rev-vdW-DF2//r2SCAN+rVV10 predicts that the ligand transfer F* + BCl3 → Cl* + BFCl2, which hands Cl to a top Hf atom (originally bonded to 5 F and 3 O) on HfO2(-111) (monoclinic, fluorinated surface, 18.3 F/nm²) (1.31 nm² cell) (remark: r2SCAN+rVV10 missed its lab check on barriers; a lower path may exist; a surface atom is also pulled from its site; the starting site has a lower form; the surface is metastable, as it has a lower form) has a ΔE‡ relative to the adsorbed state of 0.79 eV, an E_TS relative to the separated reactants of 0.46 eV and a barrier for the reverse step, starting from the adsorbed products of 0.70 eV.